DFT results

| Compound | Space group | Theory | Remark | Energy of formation [eV/atom] | lab value |
|---|---|---|---|---|---|
| AlN | P63/mmc | N12 | - | -1.00 | AlN (P63mc): formation enthalpy -76.5 kcal/mol (298 K) |
| PdWP2 | P63/mmc | PET-OMat-S (machine-learned potential) | - | -0.37 | - |
| tetragonal HfTiHg | No. 129 | MS-PBEl | - | -0.06 | - |
| tetragonal Ca4PdZn | No. 123 | PET-OMat-S (machine-learned potential) | - | -0.33 | - |
| rhombohedral NaRhF6 | No. 148 | LDA | - | -2.03 | - |
| monoclinic KCP | No. 9 | LDA | - | 0.73 | - |
| orthorhombic BaCdAu2Zn | No. 22 | BEEF-vdW | - | -0.51 | - |
| cubic Ta2NbRu | No. 225 | r2SCAN | - | -0.29 | - |
| tetragonal Al4NPAs2 | No. 111 | mBEEF | - | -0.69 | - |
| MgGa2O4 | Cmcm | HSE06 | doubtful: it includes the strain energy of another functional's geometry | -2.12 | - |
| cubic Li3Cu | No. 225 | HSE06 | doubtful: it includes the strain energy of another functional's geometry | 0.02 | - |
| CaZrGe2O7 | C2 | LDA | doubtful: it includes the strain energy of another functional's geometry | -2.77 | - |
| tetragonal Ag4NiAu | No. 123 | r2SCAN | - | 0.09 | - |
| NbNi6Si | P-6m2 | r2SCAN | - | -0.26 | - |
| monoclinic Cd3In2GaBi3S3 | No. 8 | r2SCAN | - | -0.37 | - |
| hexagonal CdPbSSe | No. 187 | LDA | - | -0.51 | - |
| tetragonal YZrPb | No. 129 | optB88-vdW | - | -0.41 | - |
| rhombohedral CuInAu2Sn2 | No. 160 | mBEEF | doubtful: it includes the strain energy of another functional's geometry | -0.22 | - |
| rhombohedral RbPtF6 | No. 166 | SevenNet-l3i5 (machine-learned potential) | - | -1.81 | - |
| orthorhombic ordered Ta1.5Nb2.5Pt | No. 38 | r2SCAN+D3(BJ) | - | -0.24 | - |
| rhombohedral Mg3InGe8 | No. 166 | PBEsol | - | 0.00 | - |
| tetragonal La3LuAu4O4 | No. 107 | OFR2 | - | -2.29 | - |
| tetragonal SbB3As4 | No. 115 | r2SCAN | - | 0.11 | - |
| cubic YbNi4Zn | No. 216 | PBEsol | - | -0.27 | - |
| rhombohedral PdPtBr6 | No. 148 | PET-OMat-S (machine-learned potential) | - | -0.36 | - |
| tetragonal Sc3Ru2Ir | No. 123 | r2SCAN+rVV10 | - | -0.78 | - |
| orthorhombic Ta3Al5 | No. 65 | BEEF-vdW | doubtful: it includes the strain energy of another functional's geometry | -0.23 | - |
| hexagonal ZrCdCu | No. 187 | PBEsol | - | -0.10 | - |
| monoclinic CdZnAl3InO8 | No. 8 | SevenNet-l3i5 (machine-learned potential) | - | -2.12 | - |
| monoclinic Pt2CuAl5 | No. 6 | MACE-MPA-0 (machine-learned potential) | doubtful: it relaxed to a cell whose proportions differ from the given one's by over 8% | -0.52 | - |
| Pt3Zn | I4/mmm | HSE06 | - | -0.36 | - |
| cubic MgYAgCu | No. 216 | HSE06 | doubtful: it includes the strain energy of another functional's geometry | -0.24 | - |